Simulation summary

| Formula | System | Functional | Mean atomic charge of Er from Bader analysis [e] |
|---|---|---|---|
| monoclinic (P21/c) Hf0.5Zr0.5O2 with Er on 6.25% of the cation sites and compensating vacancies on 1.56% of the O sites | clamped to the polar phase's (001) plane at -2% biaxial strain, in its own lowest orientation, one quasi-random Hf15Zr15Er2O63 cell | r2SCAN+rVV10 | 2.19 |